Calculated properties

When an O atom (bonded to 2 Ga and 1 Zn; 3.32 Å from the defect) at an O vacancy (charge +2; the missing O was bonded to 2 Ga and 2 Zn; nearest metals Ga at 2.1 Å, Ga at 2.3 Å, Zn at 2.4 Å, Zn at 2.7 Å and Ga at 3.6 Å) in amorphous Ga-Zn-O with Ga:Zn = 2:1 is calculated with r2SCAN meta-GGA (remark: not checked against measurements; a learned potential made the glass; without the cell's charged background, about 0.2 eV higher per unit of positive charge; with the core hole its sign may differ), the O 1s binding energy shift in the initial-state approximation, relative to the O mean in the pristine film is 0.26 eV and the O 1s binding energy shift without final-state effects, relative to the same atom in the absence of the defect is 0.29 eV.